Computed values

hybrid DFT (HSE06) gives Ca<sub>8</sub>Sr<sub>3</sub>Ba<sub>5</sub>Si<sub>8</sub> in P4mm, #99 a computed min. direct gap of 0.64 eV and a computed electronic band gap E<sub>g</sub> with SOC included of 0.62 eV. DFT (r2SCAN) predicts that Li2Be7Nb2O11 in R3m has a shear elastic modulus of 141 GPa and a Young's modulus (Y) of 342 GPa. DFT (r2SCAN) gives Bi<sub>2</sub>Ir in P31m, #157 a net magnetization of 0.00 μB/atom. hybrid DFT (HSE06) predicts that BeGeAs2 in Pca21 has a ΔE<sub>f</sub> of -0.24 eV/atom. DFT (r2SCAN) predicts that Mg<sub>2</sub>PbO<sub>4</sub> in Fd-3m, #227 has a compression modulus of 142 GPa. r2SCAN+rVV10 gives TiBaSe<sub>3</sub> in Pnma, #62 a ΔE<sub>f</sub> of -1.75 eV/atom. the study of doping limits (r2SCAN, against HSE06's band edges) predicts that PdK<sub>2</sub>C<sub>2</sub> in P-3m1, #164 has an E<sub>F</sub> − E<sub>V</sub> at the p-type doping limit of 1.06 eV, an upper limit of the Fermi level under n-type doping, measured down from the CBM of -0.78 eV and a lower of the n-type and p-type doping limits of -0.78 eV. HSE06, as a correction to r2SCAN+rVV10 predicts that a (110)-oriented surface of ReNbO<sub>6</sub> in P-1, #2 has an IP_HSE06 of 9.28 eV and an electron affinity χ of the lowest-energy surface calculated with HSE06 of 6.89 eV. hybrid DFT (HSE06) predicts that BaSiO3 in P212121 has a net magnetization of 0.00 μB/atom. DFT (r2SCAN) predicts that Ni<sub>2</sub>La<sub>5</sub>Si<sub>3</sub> in P6<sub>3</sub>/m, #176 has a compression modulus of 61 GPa. DFT (r2SCAN) gives Pt5Au in Pmmn a shear elastic modulus of 49 GPa and a Young's modulus (Y) of 137 GPa. optB86b-vdW predicts that cubic MoF<sub>6</sub> has a net magnetization of 0.00 μB/atom.